Calculated properties

We ran HSE on the (100) facet of GeKNO [Pca2_1, #29] (14.4 Å film) and found that its surface energy is 0.88 J/m2. When the (100) facet of strontium silver germanide SrAg4Ge2 [Cmmm, #65] (8.8 Å film) is calculated with r²SCAN, the surface energy is 0.98 J/m2. When the (100) facet of hafnium oxide HfO2 [Pmn2_1, #31] (3.4 Å film) is calculated with PET-OMAD-S+D3(BJ) (machine-learned potential), the surface energy is 1.65 J/m2. We ran PET-OMat-S (machine-learned potential) on the (001) surface of La3Pt2Si4 [C2/m] (8.3 Å film) and found that its surface energy is 0.96 J/m2.